DFT results

rhombohedral ZnCd₃Rb₂F₁₂ (R3̄m, #166) by HSE06 hybrid DFT -> calculated energy gap for one spin direction 6.49 eV